r2SCAN with HSE06's shift run on glassy 52B₂O₃·48Al₂O₃ (remark: a learned potential made the glass) finished: theoretical Tauc gap energy E_T = 6.682 eV, optical constant n at 633 nm = 1.571
r2SCAN with HSE06's shift run on glassy 35.3Al₂O₃·52.9SiO₂·11.8P₂O₅ (remark: a learned potential made the glass) finished: theoretical Tauc gap energy E_T = 6.589 eV, optical constant n at 633 nm = 1.524
r2SCAN with HSE06's shift run on glassy 64.9HfO₂·19.6La₂O₃·15.5Al₂O₃ (remark: a learned potential made the glass) finished: theoretical Tauc gap energy E_T = 5.534 eV, optical constant n at 633 nm = 2.003
r2SCAN with HSE06's shift run on amorphous Hf40Zr36Al24 oxide (remark: a learned potential made the glass) finished: theoretical Tauc gap energy E_T = 5.262 eV, optical constant n at 633 nm = 2.081
r2SCAN with HSE06's shift run on glassy 78.8ZrO₂·21.2La₂O₃ (remark: a learned potential made the glass) finished: theoretical Tauc gap energy E_T = 5.181 eV, optical constant n at 633 nm = 2.138
r2SCAN with HSE06's shift run on glassy Si₀.₉₅Mg₀.₀₅O₀.₀₆₆N₁.₂₅₆ (remark: a learned potential made the glass) finished: theoretical Tauc gap energy E_T = 4.484 eV, optical constant n at 633 nm = 2.004
r2SCAN with HSE06's shift run on glassy 75HfO₂·13.8La₂O₃·11.2Sc₂O₃ (remark: a learned potential made the glass) finished: theoretical Tauc gap energy E_T = 5.540 eV, optical constant n at 633 nm = 2.076
r2SCAN with HSE06's shift run on glassy Ge₂₅Se₄₆S₂₉ (remark: a learned potential made the glass; this method failed a lab check: Tauc gap, between like materials) finished: theoretical Tauc gap energy E_T = 1.923 eV
r2SCAN with HSE06's shift run on amorphous Si29In20Te51 (remark: a learned potential made the glass; this method failed a lab check: Tauc gap, between like materials) finished: theoretical Tauc gap energy E_T = 0.933 eV
r2SCAN with HSE06's shift run on amorphous B58Si27Al15 oxide (remark: a learned potential made the glass) finished: theoretical Tauc gap energy E_T = 7.456 eV, optical constant n at 633 nm = 1.494
r2SCAN with HSE06's shift run on glassy As₂₁Se₆₇S₁₂ (remark: a learned potential made the glass; this method failed a lab check: Tauc gap, between like materials) finished: theoretical Tauc gap energy E_T = 1.593 eV
r2SCAN with HSE06's shift run on glassy Al₀.₈Zr₀.₂O₁.₂₄₄N₀.₂₃₇ (remark: a learned potential made the glass) finished: theoretical Tauc gap energy E_T = 4.426 eV, optical constant n at 633 nm = 1.878